1. Ni$_2$Al$_3$ [P$\bar{3}$m1], one Br atom captured by the Al monovacancy, the lowest of the inequivalent Al sites, Br next to 5 Ni and 3 Al: r2SCAN meta-GGA (remark: not checked against measurements; the lowest interstitial has a host atom off its site, which may take a high barrier to reach; includes the vacancy's move to another kind of site) vacancy trapping energy of interstitial bromine neglecting zero-point energy (positive when trapping is favorable) 3.35 eV, vacancy trapping energy of interstitial bromine with zero-point correction (positive when trapping is favorable) 3.35 eV
2. trinickel silicide [Pm$\bar{3}$m], one Br atom captured by the Ni monovacancy, Br next to 11 Ni and 1 Si, one Si atom moved from its own site to a site of Ni: r²SCAN+rVV10 on rescaled r²SCAN geometries (remark: not checked against measurements; the small cell strains the interstitial, raising its energy) vacancy trapping energy of interstitial bromine neglecting zero-point energy (positive when trapping is favorable) 4.74 eV, zero-point-corrected vacancy binding energy E$_{bind}$ of interstitial Br (ZPE from r2SCAN, positive when binding is favorable) 4.74 eV